Simulation summary

Task: estimate the DFT (PBEsol) result for the (010) face of copper germanium selenide (Cu2GeSe3) (Cc) (d_slab = 11.7 Å).
Answer: ionization energy 4.93 eV

Task: estimate the DFT (LDA) result for a 2D form of ordered WS1.5Se0.5 (Pm) (2 layers thick) (remark: doubtful).
Answer: ionization energy 5.07 eV

Q: What does DFT (PBEsol) give for the alpha-quartz germanium dioxide (0001) surface (d_slab = 9.5 Å)?
A: The ionization energy is 8.23 eV.

Q: What does DFT (LDA) give for the ordered Mg0.5Zn0.5O (110) surface (P4/mmm) (d_slab = 4.2 Å)?
A: The ionization energy is 4.69 eV.